DFT results

Q: What does AFQMC on cohesion (against r2SCAN) give for monoclinic GaNaP [C2/m, #12]?
A: The AFQMC correction to E_coh is 0.06 eV per atom.

Q: What does r²SCAN give for Ca2PN3 [Cmce]?
A: The V/N is 13 Å³/atom.

Task: estimate the r²SCAN result for the (1 0 2) surface of tetragonal BeZnSi2N4 [I-4, #82].
Answer: surface energy γ 2.5 J/m²

Task: estimate the r²SCAN result for orthorhombic NiNa2Se2 [Cmc2_1, #36].
Answer: computed lowest direct bandgap 1.05 eV

Q: What does r²SCAN give for triclinic Ga2Cu13 [P-1, #2]?
A: The bulk modulus is 154 GPa.

Task: estimate the PBEsol result for rhombohedral Au3K3Sb2 [R-3m, #166].
Answer: bulk modulus 23 GPa

Q: What does r²SCAN give for monoclinic RuCa3O6 [P2_1/c, #14]?
A: The V/N is 13 Å³/atom.

Task: estimate the r2SCAN+U result for Fe-langasite TaFe3Sr3Si2O14.
Answer: shear modulus 37 GPa and modulus of elasticity in tension 100 GPa